OsC2 (Pmmn) / r²SCAN / mass density: 10.60 g/cm^3 / mean nearest-neighbour distance: 1.604 Å / a-axis lattice constant: 2.778 Å / unit-cell parameter b: 4.136 Å / lattice constant c: 5.840 Å / mean bond length between the C site and its 3 nearest neighbours: 1.824 Å
Ni3Si (Pm-3m) / GGA-PBEsol / mean Fermi velocity ⟨vF⟩: 1.681 10⁵ m/s / Drude plasma energy ħω_p averaged over directions: 1.836 eV / (ρλ)_avg over directions: 24.49 10⁻¹⁶ Ω m²